| crystal | symmetry | theory | cell volume per atom [A^3/atom] |
|---|---|---|---|
| Cs1 Nd1 S2 | P6₃/mmc | DFT (PBEsol) | 29.6 |